{"compound": "AlB2-type uranium diboride", "method": "r²SCAN", "D_calc [g/cm³]": 12.90, "decomposition energy ΔE_d (compound minus competing phases) [meV per atom]": -128, "atomisation energy per atom [eV per atom]": 6.55, "electronic DOS g(E_F) [per eV per atom]": 0.66, "expt.": "density 12.69 g/cm³ (hexagonal, theoretical density), cohesive energy 430.3 kcal/mol, or 6.22 eV per atom (derived from the formation enthalpy)"}
{"compound": "Mg2PtO4", "space_group": "Imma", "method": "r2SCAN+rVV10", "D_calc [g/cm³]": 6.65, "atomisation energy per atom [eV per atom]": 5.06}
{"compound": "VFeRh", "space_group": "I4mm", "method": "r²SCAN", "D_calc [g/cm³]": 8.78, "decomposition energy ΔE_d (compound minus competing phases) [meV per atom]": 79, "atomisation energy per atom [eV per atom]": 5.15, "electronic DOS g(E_F) [per eV per atom]": 0.54}
{"compound": "Cr₂(BO₃)F₃", "space_group": "P2/c", "method": "r2SCAN+U", "D_calc [g/cm³]": 4.23, "decomposition energy ΔE_d (compound minus competing phases) [meV per atom]": 18}
{"compound": "copper(II) nitrate (Cu(NO₃)₂)", "space_group": "P2₁/c", "method": "r²SCAN", "D_calc [g/cm³]": 2.49, "decomposition energy ΔE_d (compound minus competing phases) [meV per atom]": 31, "atomisation energy per atom [eV per atom]": 3.73}
{"compound": "KAgSe", "space_group": "P4/nmm", "method": "vdW-DF-cx", "D_calc [g/cm³]": 4.94, "decomposition energy ΔE_d (compound minus competing phases) [meV per atom]": 12, "expt.": "density 4.84 g/cm³ (PbFCl type, X-ray density, X-ray diffraction)"}
{"compound": "LiAgF₃", "space_group": "Cc", "method": "r2SCAN+rVV10", "D_calc [g/cm³]": 4.77, "atomisation energy per atom [eV per atom]": 3.51}
{"compound": "MnVO₃", "space_group": "R3̄", "method": "r²SCAN", "D_calc [g/cm³]": 4.93, "decomposition energy ΔE_d (compound minus competing phases) [meV per atom]": -2}